First-principles data

We ran SevenNet-l3i5 (machine-learned potential) on Hf2Ge3SiN8 (R-3m) (remark: doubtful: the cell and its end members may not have kept one structure) and found that its energy of mixing from Ge5SiN8 and Hf5SiN8 in the R-3m structure is 141.6 meV/atom.